Simulation summary

compound & case & functional & remark & stiffness coefficient C11 [GPa] & stiffness coefficient C22 [GPa] & stiffness coefficient C33 [GPa] & stiffness coefficient C23 [GPa] & stiffness coefficient C13 [GPa] & stiffness coefficient C12 [GPa] \\
\hline
orthorhombic Pca2₁ ZrO$_2$ & (011) film at +3% biaxial strain, single domain, axis 1 the long one and 3 along the polarization as counted from fluorite & DFT-LDA & not checked against measurements & 272 & 343 & 345 & 107 & 73 & 100 \\